Calculated properties

Within DFT (PBEsol), copper cluster (n = 3) on a bare InP(110) substrate (most stable structure located, not reacted with the substrate) (remark: the same calculation in r2SCAN+rVV10 missed its lab check; an atom lies within the surface; may include a change of the surface itself; includes the cost of raising sunken adatoms to the surface; the intact adatom is only metastable; rests on an intact structure that is metastable against reacting with the surface; the flat form isn't level) is found to have an energy gain per atom on clustering of isolated adatoms (positive if clustering is favorable) of 0.37 eV.
Within r2SCAN+rVV10, ZrO₂ + 3.12 at.% Si + 3.12 at.% Sn (cation basis), orthorhombic Pbca, antipolar (σ = 0, single SQS configuration, Zr₃₀SiSnO₆₄) is found to have a mean q_B(Si) of 3.27 e, a mean q_B(Zr) of 2.69 e, a mean q_B(Sn) of 2.60 e and a mean q_B(O) of -1.35 e.
Within r2SCAN ΔSCF on r2SCAN+rVV10 geometries, a surface N atom (bonded to 2 Si, and to Si of the adsorbate; 0.3 Å below the adsorbate-free surface's top heavy atom) beside the adsorbed product of the step SiCl3* → SiCl2* + Cl* (earlier: Si2Cl6 dissociates at its bond to SiCl3; SiCl3 = trichlorosilyl) on bare β-Si₃N₄ (0001) surface (adsorbate coverage of 0.67 per nm²) (remark: its lab check passed, but had no case like this; the surface is metastable, as it has a lower form; the product may have lower forms) is found to have an E_B(N 1s) (adsorbate-free surface E_vac = 0, calibrated to one experimental line) of 402.91 eV, a XPS chemical shift of N 1s from the substrate component of 0.27 eV, a N 1s initial-state shift vs. the substrate line of 0.43 eV and a N 1s XPS shift due to final-state effects, measured from the substrate's own peak of -0.16 eV.
the EBCHDRu/N₂H₄ thermal ALD process for Ru on Ru(10-15) (doses: 10 Pa for 2 s then 100 Pa for 10 s, with 5 s purges, PhEt: ethylbenzene, chd: 1,3-cyclohexadiene) was studied in a mean-field microkinetic model on rev-vdW-DF2 (worse than guessing on published processes) (remark: this model missed its lab check; every site acts as a step edge in the model; the precursor already loosens a ligand as it lands; the model has no sink for the precursor's carbon, so any that stays limits growth; no sign that the precursor is stable; rests on which adsorbates are assumed to crowd each other; the precursor may go on decomposing, so the real window may end far lower; the film may be impure; by-products leave only because the model's crowding weakens their binding), where its highest temperature of the ALD window, scanned from 50 to 400 °C equals 50 °C.